Task: estimate the transition-state theory on r2SCAN+rVV10 (no better than guessing on published processes) result for the initial uptake of MoCl5 after the inhibitor (dimethylamino)trimethylsilane (100 Pa; a full layer wherever it stays) on Ru(0001), with a full layer of H in fcc hollows versus amorphous SiO2 with 4.1 OH per nm² (at 10 Pa precursor) (remark: this method missed its lab check on sticking probabilities; first steps on ideal surfaces, not a film's selectivity; one patch of a glass that a learned potential made; the limits are for a further step that takes 1 s or no time; the slab has a lower form; this approach missed its lab check on selectivity).
Answer: lower limit of log10 of the uptake rate on H-covered Ru over that on SiO2 (250 °C) 9.4 and upper limit of log10 of the uptake rate on H-covered Ru over that on SiO2 (250 °C) 14.0